Calculated properties

cubic Sc2O3 (#206), N substituting for O, net spin 1 μB at charge +4 and 2 μB at charge +3, in a metastable form at charge +4
functional: HISS
remark: may be a broken-symmetry spin state; one charge is never the lowest (negative U); an unsure charge correction; such values missed their lab check
FWHM at 0 K of the luminescence from electron capture by a centre of charge +4: 0.68 eV

rock-salt MgO, Tc substituting for Mg, net spin 2 μB at charge +1 and 1 μB at charge 0
functional: DD-r2SCAN
remark: such values missed their lab check
spectral width of the emission at T = 0 K (h⁺ capture, initial q = 0): 0.75 eV

sapphire (Al2O3), Ag substituting for Al, net spin 2 μB at charge 0 and 1 μB at charge -1
functional: hybrid DFT (HSE06)
remark: such values missed their lab check
spectral width of the emission at T = 0 K (h⁺ capture, initial q = -1): 0.63 eV

monoclinic HfO2, Sc–vacancy defect pair (Sc_Hf–V_O), on the O site with 4 Hf neighbours at a mean 2.20 Å, net spin 0 μB at charge -1 and 1 μB at charge -2
functional: DFT (r2SCAN)
remark: the pair isn't bound at some charges; one charge would lose its carrier to a band; the host also self-traps holes; such values missed their lab check
spectral width of the emission at T = 0 K (h⁺ capture, initial q = -2): 0.45 eV

3C-SiC, Mg substituting for Si, net spin 1 μB at charge -1 and 0 μB at charge -2
functional: HISS
remark: such values missed their lab check
FWHM at 0 K of the luminescence from electron capture by a centre of charge -1: 0.48 eV
spectral width of the emission at T = 0 K (h⁺ capture, initial q = -2): 0.43 eV

β-Ga2O3, As substituting for Ga, on the Ga site with 4 O neighbours at a mean 1.84 Å, net spin 0 μB at charge +2 and 1 μB at charge +1
functional: HISS
remark: one charge is never the lowest (negative U); the host also self-traps holes; such values missed their lab check
spectral width of the emission at T = 0 K (h⁺ capture, initial q = +1): 0.74 eV

zinc-blende SiGe (F-43m), interstitial Cu, an ordered alloy, net spin 0 μB at charge +1 and 1 μB at charge 0
functional: HISS
remark: such values missed their lab check
FWHM at 0 K of the luminescence from electron capture by a centre of charge +1: 0.05 eV
spectral width of the emission at T = 0 K (h⁺ capture, initial q = 0): 0.05 eV

wurtzite GaN (P63mc), P on N's site next to interstitial F, net spin 0 μB at charge +3 and 1 μB at charge +2, in a metastable form at charge +3
functional: DFT (r2SCAN)
remark: it has rearranged away from the named sites; one charge is never the lowest (negative U); one charge would lose its carrier to a band; such values missed their lab check
FWHM at 0 K of the luminescence from electron capture by a centre of charge +3: 0.39 eV

zinc-blende GaAs, Cl substituting for As, net spin 0 μB at charge +2 and 1 μB at charge +1
functional: HISS
remark: one charge is never the lowest (negative U); such values missed their lab check
spectral width of the emission at T = 0 K (h⁺ capture, initial q = +1): 0.23 eV

rutile TiO2, Rh substituting for Ti, net spin 1 μB at charge 0 and 0 μB at charge -1
functional: DD-r2SCAN
remark: depends on the cell's size; such values missed their lab check
FWHM at 0 K of the luminescence from electron capture by a centre of charge 0: 0.47 eV

beta-Si3N4 (#176), Hf–Mg defect pair (Hf_Si–Mg_Si), net spin 1 μB at charge -1 and 0 μB at charge -2
functional: DD-r2SCAN
remark: such values missed their lab check
FWHM at 0 K of the luminescence from electron capture by a centre of charge -1: 0.60 eV
spectral width of the emission at T = 0 K (h⁺ capture, initial q = -2): 0.56 eV

diamond (C), substitutional Na dopant, net spin 1 μB at charge -2 and 0 μB at charge -3
functional: DD-r2SCAN
remark: an unsure charge correction; such values missed their lab check
FWHM at 0 K of the luminescence from electron capture by a centre of charge -2: 0.17 eV
spectral width of the emission at T = 0 K (h⁺ capture, initial q = -3): 0.17 eV

zinc-blende ZnS (F-43m), Pb on Zn's site, net spin 0 μB at charge +2 and 1 μB at charge +1
functional: hybrid DFT (HSE06)
remark: such values missed their lab check
FWHM at 0 K of the luminescence from electron capture by a centre of charge +2: 0.35 eV

zinc-blende ZnSe, Ti substituting for Zn, net spin 1 μB at charge +1 and 2 μB at charge 0
functional: hybrid DFT (HSE06)
remark: such values missed their lab check
FWHM at 0 K of the luminescence from electron capture by a centre of charge +1: 0.20 eV
spectral width of the emission at T = 0 K (h⁺ capture, initial q = 0): 0.20 eV

h-BN (#194), Mg substituting for B, net spin 1 μB at charge 0 and 0 μB at charge -1
functional: DD-r2SCAN
remark: it has rearranged away from the named sites; such values missed their lab check
FWHM at 0 K of the luminescence from electron capture by a centre of charge 0: 0.54 eV
spectral width of the emission at T = 0 K (h⁺ capture, initial q = -1): 0.47 eV

w-AlN, Fe substituting for Al, net spin 4 μB at charge +1 and 5 μB at charge 0
functional: HISS
remark: such values missed their lab check
FWHM at 0 K of the luminescence from electron capture by a centre of charge +1: 0.55 eV

tetragonal rutile SnO2, Pd substituting for Sn, net spin 0 μB at charge 0 and 1 μB at charge -1
functional: HISS
remark: such values missed their lab check
spectral width of the emission at T = 0 K (h⁺ capture, initial q = -1): 0.60 eV

HfZrO4 (#7), Y–H defect pair (Y_Zr–H_i), net spin 1 μB at charge -1 and 0 μB at charge -2, in a metastable form at charge -1
functional: hybrid DFT (HSE06)
remark: one charge is never the lowest (negative U); the host also self-traps holes; such values missed their lab check
spectral width of the emission at T = 0 K (h⁺ capture, initial q = -2): 0.49 eV

diamond cubic Si (#227), Zn–C defect pair (Zn_Si–C_i), net spin 1 μB at charge +1 and 0 μB at charge 0
functional: DD-r2SCAN
remark: it has rearranged away from the named sites; the same atoms are lower as another defect; such values missed their lab check
FWHM at 0 K of the luminescence from electron capture by a centre of charge +1: 0.12 eV

alpha-quartz SiO2 (P3221), Al on Si's site next to C on Si's site, net spin 2 μB at charge +1 and 1 μB at charge 0
functional: HISS
remark: such values missed their lab check
FWHM at 0 K of the luminescence from electron capture by a centre of charge +1: 0.78 eV

InGaZnO4 (P2/m), Li on Zn's site next to N on O's site, with its cations ordered, on the O site with 2 Ga + 2 Zn neighbours at a mean 2.03 Å, net spin 1 μB at charge -1 and 0 μB at charge -2
functional: hybrid DFT (HSE06)
remark: the pair isn't bound at some charges; such values missed their lab check
spectral width of the emission at T = 0 K (h⁺ capture, initial q = -2): 0.46 eV

monoclinic ZrO2 (#14), Ni substituting for Zr, net spin 1 μB at charge -1 and 2 μB at charge -2
functional: hybrid DFT (HSE06)
remark: such values missed their lab check
FWHM at 0 K of the luminescence from electron capture by a centre of charge -1: 0.63 eV

alpha-quartz GeO2, Mg substituting for Ge, net spin 1 μB at charge +1 and 0 μB at charge 0
functional: DD-r2SCAN
remark: it has rearranged away from the named sites; the same atoms are lower as another defect; such values missed their lab check
FWHM at 0 K of the luminescence from electron capture by a centre of charge +1: 0.62 eV
spectral width of the emission at T = 0 K (h⁺ capture, initial q = 0): 0.60 eV

hexagonal La2O3 (#164), vanadium substituting for La, net spin 3 μB at charge -1 and 4 μB at charge -2, in a metastable form at charge -1
functional: HISS
remark: it has rearranged away from the named sites; the host also self-traps holes; such values missed their lab check
spectral width of the emission at T = 0 K (h⁺ capture, initial q = -2): 0.52 eV